First-principles data

* BaLaAu2Sn2 (P-3m1): GGA-PBEsol density of states N(E) averaged over approximately E$_{F}$ ± 0.2 eV 0.436 states/eV per atom, G$_{VRH}$ 29.37 GPa, Young's modulus (Voigt–Reuss–Hill average) 75.05 GPa, elastic stiffness constant C$_{11}$ 127.3 GPa, elastic stiffness constant C$_{12}$ 39.11 GPa, elastic stiffness constant C$_{13}$ 37.87 GPa
* PtSe (R3m): optB88-vdW (remark: doubtful) density of states N(E) averaged over approximately E$_{F}$ ± 0.2 eV 0.512 states/eV per atom
* ScPdGa (P-6m2): r²SCAN density of states N(E) averaged over approximately E$_{F}$ ± 0.2 eV 0.534 states/eV per atom, Fermi velocity averaged over the Fermi surface 4.794 10⁵ m/s, Drude plasma energy ħω_p averaged over directions 4.697 eV, Drude plasma frequency for light polarized in the basal plane 4.300 eV, c-axis Drude plasma frequency 5.404 eV, orientation-averaged ρλ product 12.49 10⁻¹⁶ Ω m²
* PdBaAs (P-6m2): LDA density of states N(E) averaged over approximately E$_{F}$ ± 0.2 eV 0.650 states/eV per atom, Fermi velocity averaged over the Fermi surface 4.306 10⁵ m/s, G$_{VRH}$ 28.36 GPa, Young's modulus (Voigt–Reuss–Hill average) 75.43 GPa, elastic stiffness constant C$_{11}$ 130.4 GPa, elastic stiffness constant C$_{12}$ 80.50 GPa
* Nb$_{2}$Pt$_{3}$ (I4/mmm), on the lattice of Hf2Pt3: HSE06 density of states N(E) averaged over approximately E$_{F}$ ± 0.2 eV 0.712 states/eV per atom
* BaIrRhP$_{2}$ (I-4m2): LDA (VWN) density of states N(E) averaged over approximately E$_{F}$ ± 0.2 eV 0.560 states/eV per atom
* K (Im-3m), -2% biaxial strain in the (001) plane: LDA density of states N(E) averaged over approximately E$_{F}$ ± 0.2 eV 0.663 states/eV per atom, Fermi velocity averaged over the Fermi surface 8.603 10⁵ m/s, Drude plasma energy ħω_p averaged over directions 4.706 eV, Drude plasma frequency for light polarized in the basal plane 4.710 eV, c-axis Drude plasma frequency 4.699 eV, orientation-averaged ρλ product 19.01 10⁻¹⁶ Ω m² [experimental value: unstrained K (Im-3m): plasma energy = 3.84 eV (300 K, extrapolated from infrared, Drude fit from infrared); unstrained K (bcc, Im-3m): plasma energy = 3.72 eV (optical)]
* PdPt (C2/m): HSE12s density of states N(E) averaged over approximately E$_{F}$ ± 0.2 eV 1.219 states/eV per atom, Fermi velocity averaged over the Fermi surface 3.872 10⁵ m/s
* LaRu$_{2}$In$_{2}$C (P4/mmm): LDA density of states N(E) averaged over approximately E$_{F}$ ± 0.2 eV 0.557 states/eV per atom
* PdCu (P-6m2): LDA density of states N(E) averaged over approximately E$_{F}$ ± 0.2 eV 0.498 states/eV per atom, Fermi velocity averaged over the Fermi surface 6.184 10⁵ m/s
* TaNbCo$_{3}$Cu (R3m): vdW-DF2 density of states N(E) averaged over approximately E$_{F}$ ± 0.2 eV 1.390 states/eV per atom
* LaPtAl3 (I4mm): LDA density of states N(E) averaged over approximately E$_{F}$ ± 0.2 eV 0.518 states/eV per atom
* RhSn$_{2}$ (Fm-3m), -1% biaxial strain in the (001) plane: HISS density of states N(E) averaged over approximately E$_{F}$ ± 0.2 eV 0.287 states/eV per atom, Fermi velocity averaged over the Fermi surface 10.54 10⁵ m/s, energy relative to the unstrained structure 2.513 meV per atom, mean in-plane normal stress in the tension-positive convention -1.854 GPa
* ZrPd$_{3}$Si$_{2}$ (P6/mmm): AM05 density of states N(E) averaged over approximately E$_{F}$ ± 0.2 eV 0.999 states/eV per atom
* TaRuSi (Cmcm): BLYP density of states N(E) averaged over approximately E$_{F}$ ± 0.2 eV 0.611 states/eV per atom
* Y$_{2}$Ir$_{2}$In (Immm): HSE06 density of states N(E) averaged over approximately E$_{F}$ ± 0.2 eV 0.454 states/eV per atom, G$_{VRH}$ 41.29 GPa, Young's modulus (Voigt–Reuss–Hill average) 111.6 GPa, Voigt-Reuss-Hill Poisson ratio ν$_{VRH}$ 0.351, longitudinal sound velocity v$_{l}$ (polycrystalline) 4.132 km/s, polycrystalline shear wave velocity 1.979 km/s
* Ca2NiPtGa (Imm2), at 1.5 GPa: r²SCAN density of states N(E) averaged over approximately E$_{F}$ ± 0.2 eV 0.463 states/eV per atom
* NbSb4 (C2/c): PBEsol+SOC density of states N(E) averaged over approximately E$_{F}$ ± 0.2 eV 0.495 states/eV per atom
* Ba$_{2}$CoSi (R3m): HSE06 density of states N(E) averaged over approximately E$_{F}$ ± 0.2 eV 0.881 states/eV per atom, Fermi velocity averaged over the Fermi surface 2.599 10⁵ m/s
* NbRu$_{3}$ (P6$_{3}$/mmc): optB88-vdW density of states N(E) averaged over approximately E$_{F}$ ± 0.2 eV 1.392 states/eV per atom
* NbRu2Zn (Fm-3m), at 10 GPa: HISS density of states N(E) averaged over approximately E$_{F}$ ± 0.2 eV 0.566 states/eV per atom, Fermi velocity averaged over the Fermi surface 4.932 10⁵ m/s
* WRuCoNi (Pmmm): rev-vdW-DF2 density of states N(E) averaged over approximately E$_{F}$ ± 0.2 eV 0.720 states/eV per atom, Fermi velocity averaged over the Fermi surface 2.779 10⁵ m/s, spin polarization near the Fermi level -28.36 %, max. atomic spin moment m$_{s}$ 0.570 μ_B
* VTe$_{2}$ (R3m): r2SCAN+rVV10 density of states N(E) averaged over approximately E$_{F}$ ± 0.2 eV 0.198 states/eV per atom, Fermi velocity averaged over the Fermi surface 1.776 10⁵ m/s, spin polarization near the Fermi level 76.12 %, max. atomic spin moment m$_{s}$ 1.281 μ_B
* B19 VPt (Pmma): MGGAC density of states N(E) averaged over approximately E$_{F}$ ± 0.2 eV 1.017 states/eV per atom, Fermi velocity averaged over the Fermi surface 3.231 10⁵ m/s
* TiS (P63/mmc), -0.8% biaxial strain in the (10-10) plane: HSE06 (remark: doubtful: the average over energy may be far from the value at the Fermi level itself, and can even change the other way) density of states N(E) averaged over approximately E$_{F}$ ± 0.2 eV 0.345 states/eV per atom
* Hf3Ru2Co (P4/mmm): SOGGA density of states N(E) averaged over approximately E$_{F}$ ± 0.2 eV 0.538 states/eV per atom
* Hg2Ag3 (C2/m): rVV10 density of states N(E) averaged over approximately E$_{F}$ ± 0.2 eV 0.261 states/eV per atom
* Ag$_{4}$CuSi (P4/mmm): AM05 density of states N(E) averaged over approximately E$_{F}$ ± 0.2 eV 0.369 states/eV per atom
* VS$_{2}$ (R-3m), -0.8% biaxial strain in the (0001) plane: r2SCAN+rVV10 density of states N(E) averaged over approximately E$_{F}$ ± 0.2 eV 0.333 states/eV per atom, Fermi velocity averaged over the Fermi surface 3.977 10⁵ m/s, spin polarization near the Fermi level -5.83 %, max. atomic spin moment m$_{s}$ 0.831 μ_B
* Li$_{2}$AuGa (F-43m): r2SCAN+SOC density of states N(E) averaged over approximately E$_{F}$ ± 0.2 eV 0.282 states/eV per atom, Fermi velocity averaged over the Fermi surface 10.56 10⁵ m/s
* MoBiAs (Cmc2$_{1}$): r²SCAN density of states N(E) averaged over approximately E$_{F}$ ± 0.2 eV 0.545 states/eV per atom
* Hf$_{2}$ZrRh (P4/mmm): optB88-vdW density of states N(E) averaged over approximately E$_{F}$ ± 0.2 eV 0.938 states/eV per atom, Fermi velocity averaged over the Fermi surface 3.528 10⁵ m/s